r²SCAN predicts that SiP2O7 in Pa-3 has a formation energy per atom of -2.47 eV/atom.
r²SCAN predicts that Pb₇C₂ in P2₁/m has a formation energy per atom of 0.04 eV/atom.
r2SCAN+rVV10 predicts that SnRuTeO₇ in P2₁/c has a formation energy per atom of -1.32 eV/atom.
r²SCAN gives LiLa₂In₃ in Fmmm a formation energy per atom of -0.60 eV/atom.
r²SCAN predicts that WRu₄ in Cmcm has a formation energy per atom of 0.00 eV/atom.
r²SCAN predicts that Hf₂O₃ (hafnium sesquioxide) in P4̄m2 has a formation energy per atom of -3.32 eV/atom.
r2SCAN+rVV10 gives Pb₂TiO₆ in P2/c a formation energy per atom of -1.81 eV/atom.
r2SCAN+U predicts that LaNiInRuO₆ in P2₁/c has a formation energy per atom of -2.01 eV/atom.